Formula & Space group & Theory & Remark & Highest zone-center phonon [cm-1] \\
\hline
Mg$_2$Ni$_3$O$_8$ & P6$_3$mc & PET-OMAD-S (machine-learned potential) & without LO-TO splitting & 722 \\
Li2AlGa2As & P3m1 & PET-OMAD-S (machine-learned potential) & without LO-TO splitting & 342 \\